DFT results

crystal & case & theory & result \\
\hline
gaseous GeCl3I⁻ & doublet, anion of: trichloroiodogermane & ωB97X-D3(BJ) & highest Hirshfeld-partitioned spin population at a single Cl center 0.17; Hirshfeld spin population on the I atom 0.39 \\
gaseous TaCl4(NMe2)⁻ & doublet, anion of: tetrachloro(dimethylamido)tantalum & ωB97X-D3(BJ) & highest Hirshfeld-partitioned spin population at a single Cl center 0.06; integrated spin density on the dimethylamido moiety (Hirshfeld partitioning) 0.07 \\
gaseous RuCl3(NH2)⁺ & doublet, cation of: amidotrichlororuthenium & ωB97X-D3(BJ) & highest Hirshfeld-partitioned spin population at a single Cl center 0.15; Hirshfeld-integrated spin density on the amide (NH2) ligand 0.11 \\
gaseous TaCl4(NSi2H6)⁺ & doublet, cation of: tetrachloro(disilylamido)tantalum & ωB97X-D3(BJ) & highest Hirshfeld-partitioned spin population at a single Cl center 0.09; Hirshfeld spin population on the disilylamido ligand 0.85 \\
gaseous TiCl3(OH)⁻ & doublet, anion of: trichloro(hydroxo)titanium & ωB97X-D3(BJ) & highest Hirshfeld-partitioned spin population at a single Cl center 0.04; Hirshfeld spin population of the OH ligand 0.01 \\
gaseous MoFCl3⁺ & doublet, cation of: trichlorofluoromolybdenum & ωB97X-D3(BJ) & highest Hirshfeld-partitioned spin population at a single Cl center 0.09 \\
gaseous HfCl4(NH3)⁺ & doublet, cation of: amminetetrachlorohafnium & ωB97X-D3(BJ) & highest Hirshfeld-partitioned spin population at a single Cl center 0.52; ammine ligand spin population (Hirshfeld) 0.00 \\
gaseous TaCl4(OSiMe3)⁻ & doublet, anion of: tetrachloro(trimethylsiloxo)tantalum & ωB97X-D3(BJ) & highest Hirshfeld-partitioned spin population at a single Cl center 0.06; Hirshfeld spin population on the trimethylsiloxo ligand 0.01 \\
gaseous TaCl5(thf)⁺ & doublet, cation of: pentachloro(tetrahydrofuran)tantalum & ωB97X-D3(BJ) & highest Hirshfeld-partitioned spin population at a single Cl center 0.49; Hirshfeld spin population on the tetrahydrofuran ligand 0.00 \\
gaseous GeCl3(NMe2)⁻ & doublet, anion of: trichloro(dimethylamino)germane & ωB97X-D3(BJ) & highest Hirshfeld-partitioned spin population at a single Cl center 0.22; integrated spin density on the dimethylamido moiety (Hirshfeld partitioning) 0.07 \\
gaseous WCl5(NHMe2)⁻ & triplet, anion of: pentachloro(dimethylamine)tungsten & ωB97X-D3(BJ) & highest Hirshfeld-partitioned spin population at a single Cl center 0.10; Hirshfeld spin population on the dimethylamine ligand 0.04 \\
gaseous TiCl2Br⁻ & triplet, anion of: bromodichlorotitanium & ωB97X-D3(BJ) & highest Hirshfeld-partitioned spin population at a single Cl center 0.04; Hirshfeld spin population on the Br atom 0.06 \\